Calculated properties

compound & system & method & remark & C_Q(¹⁷O) [MHz] \\
\hline
amorphous InGaZnO4 of low density (5.24 g/cm³) & O atom (bonded to 1 In and 2 Ga at 1.83 to 2.20 Å), defect-free, quenched sample 3 & HSE06 on r²SCAN geometries & such values missed their lab check; a learned potential made the glass & 6.62 \\